DFT results

crystal, system, method, remark, adiabatic electron affinity [eV]
gaseous RhI, name: rhodium monoiodide, CCSD(T)//ωB97X-D3(BJ), not checked against measurements; spin-contaminated, 1.67